Simulation summary

| compound | case | functional | remark | result |
|---|---|---|---|---|
| amorphous In-Ga-Zn oxide (In:Ga:Zn = 3:2:1) | O atom (bonded to 3 In; 3.47 Å from the defect) at interstitial H (charge -1; as a hydroxyl; nearest metals Ga at 2.3 Å, Ga at 2.5 Å, In at 2.6 Å, In at 3.1 Å and In at 3.2 Å) | DFT (r2SCAN) | such values missed their lab check; a learned potential made the glass; metals trap two of the electrons, and in HSE06 such forms are almost never as stable as charge +1; includes a lasting rearrangement of the glass | ¹⁷O QCC (C_Q) 5.44 MHz; asymmetry parameter of the nuclear quadrupole interaction 0.61 |
| a-Ga-Zn-O (cation ratio Ga:Zn = 2:1) | O atom (bonded to 2 Ga and 1 Zn at 1.83 to 1.97 Å) (the higher in coupling of 2 such), sample 4, generated by quenching, no defect introduced | r2SCAN with semicore states | such values missed their lab check; a learned potential made the glass | ¹⁷O QCC (C_Q) 5.84 MHz |